Calculated properties

BGaP$_{2}$ in R3m by PET-OMAD-S (machine-learned potential) => bulk modulus 108 GPa